Antisite N on the Ga sublattice in GaN (gallium nitride) (charge +3, spin 1/2, about Cs symmetry, nucleus: Ga with 4 N at 1.92 to 1.95 Å, 1.92 Å from the atom with the most spin, mean of 2 alike) was studied in DD-PBE0 on HSE06 geometries, where its C$_{Q}$(⁶⁹Ga) equals -10.3 MHz and its integrated spin magnetization in the atom's Voronoi volume equals -0.004 electrons.
Within r²SCAN with half a core hole, an O atom (neighbours Ga at 1.87 Å (which has 4 O), Ga at 1.91 Å (5 O), In at 2.14 Å (4 O); 3.65 Å from the defect) at an O vacancy (charge 0; the missing O was bonded to 2 In and 2 Zn; nearest metals In at 2.1 Å, In at 2.1 Å, Zn at 2.5 Å, Zn at 2.6 Å and Ga at 3.7 Å) in amorphous InGaZnO4 of low density (5.24 g/cm³) (1 eV broadening, energy scale calibrated to ZnO's measured peak) (remark: such values missed their lab check; a learned potential made the glass; includes a lasting rearrangement of the glass) is found to have an E$_{onset}$ (O K-edge, σ = 0.25 Mb) of 531.95 eV, a spectral centroid E$_{c}$ of the oxygen K-edge absorption in the range 528 to 548 eV of 539.15 eV, a X-ray absorption peak energy E$_{p}$ (O K edge, 1st of 2 peaks) of 537.3 eV and an absorption peak position E$_{peak}$ at the O K edge (peak 2 of 2) of 539.4 eV.
the reaction Ti(N(CH3)2)3* → Ti(N(CH3)2)2* + N(CH3)2* on Al-terminated γ-TiAl(110) was studied in harmonic transition-state theory on RPBE//rev-vdW-DF2 (remark: may include the slab's own magnetism; the program warned about an electronic state), where its log10(k$_{1}$/s⁻¹), forward step, T = 200 °C equals 2.0, its log10(k$_{1}$/s⁻¹), forward step, T = 300 °C equals 3.9, its log10(k$_{1}$/s⁻¹), forward step, T = 400 °C equals 5.2 and its log10(k$_{rev}$/s⁻¹) at 300 °C, per site at unit coverages equals 2.8.
Within HISS, an interstitial Pt atom in beta-silicon nitride (P6$_{3}$/m, no. 176) (net spin 1 μB at charge +1 and 0 μB at charge 0) (remark: such values missed their lab check) is found to have an E$_{em}$ for electron capture at q = +1 (vertical, if radiative) of 2.65 eV, a vertical electron photoionization energy of the defect in charge state 0 of 5.22 eV, an E$_{em}$^vert (h⁺ capture, initial q = 0) of 1.40 eV and a Franck-Condon photoionization energy for hole release from charge +1 of 3.98 eV.
Within PBEsol ΔSCF on r²SCAN+rVV10 geometries, an O atom (bonded to C and Ti, and to Si of the surface) of intact adsorbed Ti(OMe)4 on amorphous SiO$_{2}$ with 4.1 OH groups/nm² (coverage 0.69 per nm²) (remark: its lab check passed, but had no case like this; one small patch, and a learned potential made the glass; the surface is metastable, as it has a lower form) is found to have a BE(O 1s) relative to E$_{vac}$ of the surface prior to adsorption (single-line experimental calibration) of 538.50 eV and an O 1s core-level shift with respect to the substrate line of 0.33 eV.
Within LAK on r²SCAN geometries, a Zn atom (neighbours O at 1.95, 1.97, 1.98 and 2.03 Å; H at 1.67 Å; nearest metal In at 3.04 Å; 1.67 Å from the defect) at interstitial H (charge 0; as H on metal; nearest metals Zn at 1.7 Å, Zn at 2.3 Å, Ga at 2.9 Å, Ga at 3.2 Å and Ga at 3.3 Å) in In-Ga-Zn oxide (amorphous, 3:2:1 metal atomic ratio) (remark: a learned potential made the glass; the structure isn't a minimum in HSE06; this form is never the stable one in HSE06) is found to have a spin-up minus spin-down s-electron count in the atomic PAW sphere of -0.006 electrons, a p-orbital spin population in the atom's PAW sphere of 0.003 electrons and a local d spin magnetization in the PAW sphere of 0.127 electrons.
SiH$_{3}$F* -> SiH$_{3}$* + F* on IrSi(011) with Si termination, in the b < a < c setting was studied in harmonic transition-state theory on optB88-vdW//rev-vdW-DF2 (remark: the same calculation in rev-vdW-DF2 missed its lab check on barriers; it probably has a faster way to split), where its log10(k$_{1}$/s⁻¹), forward step, T = 200 °C equals 7.2, its log10(k$_{1}$/s⁻¹), forward step, T = 300 °C equals 8.0, its log10(k$_{1}$/s⁻¹), forward step, T = 400 °C equals 8.6, its log10(k$_{rev}$/s⁻¹) at 300 °C, per site at unit coverages equals -3.6 and its log10 of the reaction probability per gas-surface collision at 300 °C equals -4.5.
Within r²SCAN on HSE06 geometries, the Ti-vacancy pair (Ti$_{\mathrm{Ga}}$–V$_{\mathrm{Ga}}$) in beta-gallium oxide (C2/m, no. 12) (charge 0, spin 1, on the Ga site with 4 O at a mean 1.84 Å and the Ga site with 4 O at a mean 1.84 Å, about C2h symmetry, nucleus: Ga with 4 O at 1.83 to 1.86 Å, 4.28 Å from the atom with the most spin, mean of 2 alike) (remark: the isotropic part lacks core polarization; in a test radical the isotropic part was over 25% off the all-electron value) is found to have an isotropic hyperfine parameter a(⁶⁹Ga) of -2.82 MHz and a ⁶⁹Ga anisotropic hyperfine parameter b (A∥ = a + 2b) of 0.17 MHz.
A vacancy of Zr in monoclinic ZrO2 (P21/c) (net spin 0 μB at charge -2 and 1 μB at charge -3, in a metastable form at charge -3) was studied in DFT (r2SCAN) (remark: one charge is never the lowest (negative U); one vibration describes it poorly; from an extrapolated curve; such barriers missed their lab check, and real ones can be far lower), where its Marcus electron-capture barrier, q = -2 equals 0.02 eV.
Within LDA on r²SCAN geometries, slip by 1/3[2-1-10] on (0001) in Ti (P63/mmc) (remark: not checked against measurements; the true top may lie between two points) is found to have an unstable stacking-fault energy, also relaxed sideways of 396 mJ/m².
Within rev-vdW-DF2, Al-substituted Pd(100) (one host atom replaced in the top layer) (remark: this method missed its lab check on pure metals) is found to have an Al-for-Pd substitution energy vs. solid aluminum and palladium of -2.51 eV and an E$_{seg}$ (vs. equivalent site 3.9 Å deep, negative when this site is preferred) of 0.34 eV.
Within r²SCAN+rVV10, a free-standing (001) slab of polar orthorhombic (Pca21) HfO$_{2}$ with 6 cation layers (polar axis c, with 1 HF taken up on each face per 26 Å² cell, faces named by its polarization as cut) (remark: not checked against measurements; the film left that phase as it relaxed, and what it became depends on the search) is found to have an average metal–fluorine bond distance for F bonded to 2 cations at the positively poled surface of 2.13 Å, a ⟨q$_{Bader}$⟩ of F_2c at the positive polar surface of -0.77 e, an average metal–oxygen bond distance for O bonded to 2 cations at the positively poled surface of 1.96 Å, a ⟨q$_{Bader}$⟩ of O_2c at the positive polar surface of -1.19 e, an average metal–oxygen bond distance for O bonded to 3 cations at the positively poled surface of 2.13 Å and a ⟨q$_{Bader}$⟩ of O_3c at the positive polar surface of -1.33 e.
electron-induced heterolytic cleavage of gas-phase SrS into the Sr cation and the S anion was studied in PBE0-D3(BJ)//ωB97X-D3(BJ) (remark: not checked against measurements), where its thermochemical threshold at 0 K equals 7.21 eV.
Within rev-vdW-DF2, the band of the Al-O stretch of OH bonded to two Al (mixed with the motion of the slab's own bonds; 3 modes per cell) at the reacting site after the step O-H* + HfCl4 → O-HfCl3* + HCl on hydroxylated α-Al$_{2}$O$_{3}$(0001) slab bearing 15.3 bridging OH per square nanometer of surface (1.4 nm² cell) (remark: not checked against measurements; the product may have lower forms; less sure, as it couples to atoms that were held) is found to have an out-of-plane IR intensity per cell of 8.4 km/mol.
Within ωB97M-V//ωB97X-D3(BJ), the gas-phase silylation reaction AlF$_{3}$ + SiH$_{2}$Cl$_{2}$ → Al(SiHCl$_{2}$)F$_{2}$ + HF (remark: not checked against measurements; the saddle lies below the separated products) is found to have an activation enthalpy ΔH‡ at 298 K for the singlet pathway from isolated reactants of 168.5 kJ/mol.
Within LAK + Landauer transport, the (20-21) twin boundary in WC-type WC (remark: the same calculation in r2SCAN missed its lab check on pure metals' clean boundaries) is found to have a RA product of 11.9 fΩ m², an average reflection probability R of 71.2 % and a Landauer conductance divided by cross-sectional area of 0.05970 ×10¹⁵ S/m².
the aqueous cleavage of the B-N bond of B(NH2)(OH)-NHB(NH2)2 (a cluster model of boron nitride) by acid hydrolysis with H3O⁺ (3 further explicit waters, etchant at 1 mol/L, an alternative to the lowest path found, associative path) was studied in ωB97M-V/SMD//B3LYP-D4 (remark: this method missed its lab check), where its largest free energy barrier at 25 °C measured from the reactants or any preceding minimum equals 47.4 kJ/mol.
Within DFT (PBEsol), rutile TiO2 with 2 Al for Ti and 1 O vacancy in 16 formula units (lowest arrangement found, (001) film at 0% biaxial strain, space group Cm, the ideal rutile cell's axes a ≤ b) (remark: the same calculation in PBEsol on the r2SCAN+rVV10 structure missed its lab check) is found to have an electronic dielectric constant along a of 6.16, an ε$_{∞}$ along b of 6.16 and an ε^∞_cc of 7.55.
the reaction Nb(CH3O)5(g) + 2 SiH2Cl2(g) → NbSi2(s) + 5 HCHO(g) + 5/2 H2(g) + 4 HCl(g) was studied in CCSD(T) with measured sublimation enthalpies and rev-vdW-DF2's formation energy of the solid, where its Δ$_{r}$H(298 K) equals 8.60 eV.
the surface reaction TaI$_{5}$(ads) + AlH$_{3}$(ads) → AlH$_{3}$I(ads) + TaI$_{4}$(ads) on Al-terminated Al$_{3}$Ta(110) was studied in r²SCAN+rVV10//rev-vdW-DF2 (remark: the same calculation in rev-vdW-DF2 missed its lab check; further bonds break past the saddle), where its barrier height from the separately adsorbed reactants equals 0.53 eV.
the product complex of the gas-phase protolysis Ir(acac)3 + HCl → Ir(acac)2Cl + Hacac (singlet; Hacac: acetylacetone (enol), acac: acetylacetonate) was studied in ωB97M-V//ωB97X-D3(BJ) (remark: not checked against measurements), where its enthalpy minus the summed enthalpies of the isolated reactants, all at 298 K equals -32.1 kJ/mol.
Within harmonic transition-state theory on optB88-vdW//rev-vdW-DF2, the reaction Rh(CH2CHCHCH2)(Cp)* → Rh(Cp)* + CH2CHCHCH2* on Rh(111) (remark: the same calculation in rev-vdW-DF2 missed its lab check on barriers; DFT didn't follow the whole path) is found to have a log10(k$_{1}$/s⁻¹), forward step, T = 200 °C of 7.2, a log10(k$_{1}$/s⁻¹), forward step, T = 300 °C of 8.2, a log10(k$_{1}$/s⁻¹), forward step, T = 400 °C of 8.9, a log10(k$_{rev}$/s⁻¹) at 300 °C, per site at unit coverages of 2.8 and a log10 of the reaction probability per gas-surface collision at 300 °C of 0.0.
Within ωB97M-V//ωB97X-D3(BJ), the gas-phase dissociation Ta(O)H(OiPr)2⁺ (rearranged) → TaH(OiPr)2 + O⁺ (remark: not checked against measurements; a ground state's spin is unsure) is found to have a fragmentation energy at 0 K of 14.92 eV.
Within TASK, LuRu$_{3}$B$_{2}$ (P6/mmm, no. 191) (remark: not checked against measurements; the lattice has imaginary phonons at 295 K in one or more functionals) is found to have a G/A (ballistic) across (0001) of 0.807 ×10¹⁵ S/m², a G/A (ballistic) across (10$\bar{1}$0) of 0.585 ×10¹⁵ S/m², a G/A (ballistic) across (11$\bar{2}$0) of 0.587 ×10¹⁵ S/m², a G/A (ballistic) across (10$\bar{1}$1) of 0.763 ×10¹⁵ S/m² and a mean ballistic G/A, averaged over all planes of 0.683 ×10¹⁵ S/m².